* monoclinic ZrO2 (P21/c), N_O–H_i pair, charge -1, spin 1/2, on the O site with 3 Zr at a mean 2.09 Å, about C1 symmetry, nucleus: Zr with 6 O at 2.13 to 2.28 Å, 1 N at 2.17 Å and 1 H at 2.41 Å, with the most spin: HSE (remark: hardly checked against measurements for such a metal; this charge is never the stable one; the orbital term is left out, and may be large; the isotropic part lacks core polarization) axial ⁹¹Zr hyperfine coupling b (A∥ = a + 2b) -9.01 MHz